Simulation summary

compound, symmetry, functional, volume [Å³ per atom]
Zr2Li3Ga intermetallic, #69, MACE-MPA-0 (machine-learned potential), 17.7